A surface Ir atom (bonded to 9 Ir, and to C of the adsorbate; 0.2 Å above the adsorbate-free surface's top heavy atom; one of 2 alike) beside reacted CoCp(CO)2 (split into C5H5Co (on Ir) and 2 × CO (on Ir)) on bare Ir(111) (coverage 0.98 per nm²) was studied in r2SCAN on r2SCAN+rVV10 geometries (remark: other products may be lower), where its ground-state q_Bader(Ir) equals 0.10 e and its Q_Bader of Ir (final state, incl. core-hole charge) equals -0.06 e.